DFT results

crystal & theory & result \\
\hline
film of tetragonal copper dialuminide (101) on rock-salt nickel oxide (100) & r2SCAN+rVV10 & shortest interatomic distance across the interface 1.84 Å; dipole potential step across the interface 0.94 eV \\
C2/c Y2MoO6(100) on I41/a SrMoO4(001) & r2SCAN+rVV10 & work per unit area to separate the interface into two free surfaces 1.02 J m⁻²; shortest interatomic distance across the interface 2.31 Å; dipole potential step across the interface 0.02 eV \\